{"compound": "HfMo4Zr", "space_group": "F-43m, No. 216", "method": "r2SCAN", "atomic volume [Å³/atom]": 18.1}
{"compound": "Cs2F12MoV3", "space_group": "R-3m, No. 166", "method": "r2SCAN+U", "formation enthalpy [eV per atom]": -3.09}
{"compound": "CeGaKS4", "space_group": "P21/m, No. 11", "method": "r2SCAN+rVV10 shifted to the HSE06 gap", "refractive index along the b axis at 589 nm": 2.85, "n at 589 nm along the indicatrix axis 4° from the crystallographic c axis": 2.81, "refractive index at 589 nm nearly normal to the bc plane": 3.22}
{"compound": "Co2CuPdPt4", "space_group": "P4mm, No. 99", "method": "r2SCAN", "minimum cobalt–platinum bond distance d_min [Å]": 2.61, "minimum platinum–copper bond distance d_min [Å]": 2.63, "nearest-neighbour Pd–Pd distance [Å]": 2.71}
{"compound": "O6PdY3", "space_group": "R-3, No. 148", "method": "r2SCAN", "largest sphere-integrated spin magnetic moment [Bohr magnetons]": 1.30}
{"compound": "B6Co21Zr2", "space_group": "Fm-3m, No. 225", "method": "r2SCAN", "imaginary part of the interband dielectric function at 3 eV": 17, "imaginary part of the interband dielectric function at 5 eV": 8.3}
{"compound": "ScTe4Zr2", "space_group": "C2/m, No. 12", "method": "r2SCAN+rVV10", "remark": "metallic, and in good metals electrons carry most of the heat", "κ_e at 300 K (Wiedemann–Franz, PBEsol) [W/m-K]": 5.9, "Pugh's ratio B/G": 1.70, "speed of longitudinal sound waves [km s⁻¹]": 4.11, "shear wave velocity [km s⁻¹]": 2.36, "mean sound speed [km s⁻¹]": 2.62, "θ_D [K]": 258, "κ_ph,min [W/m-K]": 0.54}
{"compound": "Ge2Pt7Sn", "space_group": "I4/mmm, No. 139", "method": "r2SCAN", "mean atoms-in-molecules (AIM) charge on Pt [e]": -0.42, "mean atoms-in-molecules (AIM) charge on Sn [e]": 1.25, "mean atoms-in-molecules (AIM) charge on Ge [e]": 0.86}